When SiH2OC(CH3)(CHC(CH3)(O)) adsorbed on Ru(10-11) is calculated with rev-vdW-DF2 (remark: this method missed its lab check; some starts fell apart, so it may be short-lived), the formation energy with CH₄(g), H₂O(g), SiH₄(g) and H₂(g) as reference species is 1.46 eV.
We ran r2SCAN meta-GGA on Co incorporated on an interfacial Al lattice site in a commensurate Al₃Sc(111)/Ru(0001) heterostructure (most stable site, one solute atom per 0.87 nm², matched at 3:13 surface cells, rotated by 16.1°, Ru strained by 2.7% and 2.7%) (remark: an idealized interface, with no sites tried inside the Ru) and found that its minimum Co-Al distance from the solute is 2.73 angstrom, its minimum Co-Sc distance from the solute is 2.80 angstrom, its Q_Bader(Co solute) is -0.98 e, its Hirshfeld-partitioned magnetic moment of solute Co is 1.61 μ_B and its Voronoi atomic volume of segregated Co is 16.2 Å^3.
We ran ωB97X-D3(BJ) on gaseous Cr(C2H4)(CO)4 (name: tetracarbonyl(ethylene)chromium) and found that its Cr Hirshfeld charge is 0.29 e, its Hirshfeld charge of the ethene ligand is 0.01 e, its Hirshfeld q_min(CO ligand) is -0.11 e and its most positive stockholder (Hirshfeld) charge on a single carbon monoxide ligand is -0.05 e.
When an ordered monolayer of the thiol C6H6S (R-SH → RS* + H*, R = phenyl, H* on a surface anion) on bare rutile GeO2(110) is calculated with rev-vdW-DF2 (remark: not checked against measurements; sensitive to the slab's thickness; a small difference, which magnifies errors; at one density or more, not every molecule is bonded to the surface; at one density or more, protons moved, so the layer isn't quite the equation's product), the reaction energy ΔEr per molecule inserted into the monolayer (from 3.74 to 4.20 molecules/nm², negative if downhill) is -1.4 eV.
We ran HISS + one-dimensional multiphonon theory with HSE06 coupling on a complex of interstitial fluorine and lithium incorporated on the zinc sublattice (Fᵢ–Li_Zn) in InGaZnO₄ (space group P2/m, #10) (cation-ordered structure, total magnetic moment 1 μB for q = -1 and 0 μB for q = -2) (remark: the pair isn't bound at some charges; from an extrapolated curve; near or past the s-wave limit, so it only shows fast capture; depends on where the coupling is taken; such values missed their lab check badly, and real capture can be far faster) and found that its hole capture cross section by direct multiphonon emission at 300 K for the defect in charge state -2 is 1.4e-13 cm².
When a complex of interstitial fluorine and a missing silicon atom (Fᵢ–v_Si) in 4H-SiC (quasi-cubic Si site, spin moment 1 μB in charge state -2 and 0 μB in charge state -3) is calculated with r2SCAN + one-dimensional multiphonon theory with HSE06 coupling (remark: such values missed their lab check badly, and real capture can be far faster), the direct nonradiative multiphonon electron capture cross section at T = 300 K, initial charge state -2 is 1.5e-20 cm².
When wurtzite-type ZnS with magnesium substituted on 16.7% of the cation sites (cell and ions relaxed to zero stress, single Zn₄₀Mg₈S₄₈ SQS cell) is calculated with HSE06 hybrid DFT (remark: not checked against measurements), the electromechanical coupling coefficient k_t² is 0.6 %.
We ran r2SCAN on r2SCAN+rVV10 geometries on a surface Ir atom (bonded to 9 Ir, and to Cl and Mo of the adsorbate; 0.1 Å above the adsorbate-free surface's top heavy atom) beside the adsorbed product of the step MoCl5 → MoCl4* + Cl* on uncovered (111) face of iridium (surface coverage 0.98 nm⁻²) (remark: the product may have lower forms) and found that its Bader atomic charge q(Ir) in the electronic ground state is -0.01 e and its Bader charge on core-ionised Ir, counting the hole's positive charge is -0.15 e.
We ran RPBE//r2SCAN+rVV10 on the etch step (*Ge)GeF3 + HCl(g) → *GeH + GeClF3(g) (HCl breaking the last Ge-Ge back bond; once the site has reacted with 2 F2) on Ge(111):F with one F per top Ge (1.25 nm^2 surface supercell) (remark: not checked against measurements; an adsorbed atom starts beneath the surface; other bonds change too) and found that its E_rxn, isolated reactants to isolated products is 0.04 eV and its reaction energy from the separated reactants to the adsorbed products, before desorption is 0.28 eV.
We ran HSE06 ΔSCF on r2SCAN geometries on an O atom (of a hydroxyl; neighbours Zn at 2.06 Å (which has 4 O), Ga at 2.07 Å (6 O), In at 2.50 Å (4 O); H at 0.971 Å; 0.97 Å from the defect) at interstitial H (charge -1; as a hydroxyl; nearest metals Ga at 2.4 Å, Zn at 2.5 Å, In at 2.6 Å, Zn at 2.8 Å and Zn at 2.8 Å) in non-crystalline In–Ga–Zn oxide with [In]:[Ga]:[Zn] = 1:3:2 (remark: a learned potential made the glass; metals trap two of the electrons, and in HSE06 such forms are almost never as stable as charge +1; without the cell's charged background, about 0.2 eV higher per unit of positive charge) and found that its O 1s binding energy relative to the average for oxygen in the defect-free film is 1.33 eV.
We ran r2SCAN+rVV10 on the band of the Cu-O stretch of O bonded to three Cu and Hf (mixed with the symmetric Hf-O stretch of O bonded to three Cu and Hf; the higher in wavenumber of 2 such; one mode per cell) at the reacting site after the step HfCl4 → HfCl3* + Cl* on clean Cu₂O(111) slab (supercell cross-section 1.2 nm²) (remark: such values missed their lab check in r2SCAN+rVV10; another termination may be more stable; the product may have lower forms) and found that its harmonic frequency is 732 cm⁻¹.
We ran LAK on r2SCAN geometries on a Ga atom (bonded to 4 O; 3.73 Å from the defect) at an O vacancy with one H 3.7 Å away (charge -1; as H on metal; the missing O was bonded to 2 Ga and 1 Zn; the metals nearest to the vacant site are Zn at 1.4 Å, In at 1.9 Å, Zn at 2.3 Å, Ga at 3.0 Å and Zn at 3.3 Å) in non-crystalline In–Ga–Zn oxide with [In]:[Ga]:[Zn] = 1:1:2 (remark: such values missed their lab check; a learned potential made the glass; metals trap two of the electrons, and in HSE06 such forms are almost never as stable as charge +1) and found that its ⁷¹Ga C_Q is -10.8 MHz.
We ran HSE06 hybrid DFT on a complex of silicon incorporated on the hafnium sublattice and scandium incorporated on the hafnium sublattice (Si_Hf–Sc_Hf) in o-HfO₂ (space group Pca2₁, #29) (ground-state configuration in each charge state) (remark: the pair may not be bound; not checked against measurements) and found that its ΔEf (q = -3, EF = E_VBM) at a hydrostatic volume change ΔV/V0 = -1.5% is 212 meV, its ΔEf (q = -3, EF = E_VBM) at a hydrostatic volume change ΔV/V0 = +1.5% is -206 meV, its strain-induced shift in formation energy under -2% in-plane biaxial strain on (001), q = -3, EF = E_VBM is 349 meV, its strain-induced shift in formation energy under +2% in-plane biaxial strain on (001), q = -3, EF = E_VBM is -528 meV, its ΔE^f (q = -3, EF = Ev, σ ∥ [100], ε = -1%) is 6 meV and its ΔE^f (q = -3, EF = Ev, σ ∥ [100], ε = +1%) is -26 meV.
When the etch step *NH + HF(g) → F (on 1 Zr) + *NH-H (HF splitting its H-F bond; once the site has reacted with 1 HF) on pristine ZrN(100) surface (1.36 nm^2 surface supercell) is calculated with transition-state theory on RPBE//r2SCAN+rVV10 (remark: not checked against measurements; a barrierless path may exist), the log10 r (r in s⁻¹ per free site) from the gas phase at 1 Torr, 600 °C is 3.6, the log10 of the first-order rate constant in s⁻¹ for reaction of the adsorbed reactant at 25 °C is 2.0, the log10 of the first-order rate constant in s⁻¹ for reaction of the adsorbed reactant at 250 °C is 6.9 and the log10 of the first-order rate constant in s⁻¹ for reaction of the adsorbed reactant at 600 °C is 9.6.
We ran LAK ΔSCF on r2SCAN geometries on an Al atom (bonded to 1 O at 1.84 Å and 8 Ti at 2.67 to 3.21 Å; bonded to the added O; 4.1 Å into the electrode from the electrode's outer plane) at interstitial O (4.0 Å into the electrode from the electrode's outer plane) in a stack of Ti₃AlC(001)/a-HfO₂/Ti₃AlC(001) stack (remark: atoms' shifts narrowly missed their lab check; one small model of the interface; the stack's own moments are left out; the frozen core made Al's shifts 12% off in test molecules) and found that its Al 2p core-level shift (CLS) referenced to the mean binding energy within the electrode in the absence of the defect is 0.48 eV.
We ran PBEsol on r2SCAN geometries on interstitial cadmium (Cdᵢ) in TiC (space group Fm-3m, #225) (remark: not checked against measurements; it pushes an atom of C off its site) and found that its dissolution energy of Cd, referenced to bulk Cd is 8.03 eV.
We ran ωB97M-V/C-PCM//B3LYP-D4 on aqueous Si-N bond rupture in the Si(OSiH₃)₂(NH₂)-NHSiH₃ cluster model of Si oxynitride with H₂PO₄⁻ as the etching species (1 M etchant, 3 more waters treated explicitly, associative channel, distinct from the lowest-lying path found) (remark: this method missed its lab check; ωB97M-V's Si-N barriers are far below those from measured etch rates) and found that its overall free-energy barrier ΔG‡ (25 °C, largest climb from the reactants or any earlier minimum) is 43.6 kJ/mol.
We ran r2SCAN meta-GGA on interstitial tin (Snᵢ) in c-BAs (at the lowest point of the migration energy curve) (remark: not checked against measurements) and found that its lowest principal value of the force dipole tensor at defect charge q = 0 (positive when it dilates the crystal) is 22.2 eV, its intermediate principal elastic dipole component, charge 0 (sign convention: positive = expansive) is 31.7 eV and its elastic dipole tensor, max. principal value (q = 0, > 0 for expansion) is 50.3 eV.
We ran LC-ωPBE-D3(BJ)/SMD//B3LYP-D4 with no outer waters and a literature proton hydration energy on the reaction [Sn(C₂H₆O₇P₂)(H₂O)₃](aq) ⇌ [Sn(C₂H₆O₇P₂)(OH)(H₂O)]⁻(aq) + H₂O + H⁺(aq) (ligand, in any protonation state: 1-hydroxyethane-1,1-diphosphonate) (remark: the same calculation in ωB97M-V/SMD missed its lab check; the method's mean absolute error on like measurements is 4.1 log units) and found that its acid ionization constant (pK_a) at 25 °C is 1.2.
When intact adsorbed AlH3(NEtMe2) on hydroxylated α-Al₂O₃(0001) surface with 15.3 bridging OH groups per nm² (surface coverage 0.73 nm⁻²) is calculated with r2SCAN on r2SCAN+rVV10 geometries, the change in the vacuum energy level from the adsorbate-free to the adsorbate-covered surface is -0.30 eV.
We ran r2SCAN meta-GGA on layered hexagonal (held flat) Al0.67Sc0.33N with C on 4.17% of the anion sites and O on 4.17% of the anion sites (cell and ions relaxed to zero stress, single Al₃₂Sc₁₆C₂N₄₄O₂ SQS cell) (remark: not checked against measurements) and found that its relative energy (wurtzite phase = 0) is 96.4 meV per formula unit.
We ran harmonic transition-state theory on RPBE//rev-vdW-DF2 on CH₃OH* → CH₃O* + H* on Rh(111) with 2.5 nm⁻² of preadsorbed N,N'-dimethylacetamidinate (1.57 nm² cell, Me-amd: N,N'-dimethylacetamidinate) (remark: any barrier to entering the layer is left out) and found that its log10 γ (reaction probability per gas-phase collision with the surface, no blocking by the layer, 300 °C) is -12.8.
We ran r2SCAN meta-GGA on a complex of antisite silicon on the hafnium sublattice and nitrogen incorporated on the oxygen sublattice (Si_Hf–N_O) in hafnon (HfSiO₄) (charge state +3) (remark: such values missed their lab check, which had only other elements) and found that its Hf 4f XPS binding energy shift from the pristine host (initial-state approximation, one atom 3.1 Å away from the defect center) is 1.13 eV.
We ran HSE06-D3(BJ)//r2SCAN+rVV10 on the etch step (*O)SiF3 + HF(g) + HF(g) → *OH + HF(g) + SiF4(g) (HF breaking the last Si-O back bond, with a second HF as the proton's relay; once the site has reacted with 2 HF) on (101) α-cristobalite SiO₂ bearing 4.9 NH₂ groups per nm² (supercell cross-section 1.63 nm²) (remark: not checked against measurements; the surface is metastable, as it has a lower form) and found that its E(separated products) − E(separated reactants) is 0.20 eV, its rxn energy (sep. reactants → sep. products, best site found) is 0.02 eV and its reaction energy from separated reactants to adsorbed products is -0.82 eV.